Computed values

| Crystal | Space group | System | Functional | Remark | Result |
|---|---|---|---|---|---|
| orthorhombic RuAsP | Pmn2₁ | - | r²SCAN | - | shortest Ru–P bond length 2.35 angstrom; shortest As–P bond length 2.37 angstrom |
| monoclinic SrBaAs₄ | Pm | T/K = 600 | r²SCAN+rVV10 | metallic, and in good metals electrons carry most of the heat; the lattice part leaves out scattering by electrons, so may be too high | a-axis κph within one 100 nm crystallite 0.85 W/(m·K); lattice thermal conductivity κL of an individual 100 nm crystallite along the b axis 1.8 W/(m·K); c-axis lattice thermal conductivity of a single 100 nm grain 0.56 W/(m·K) |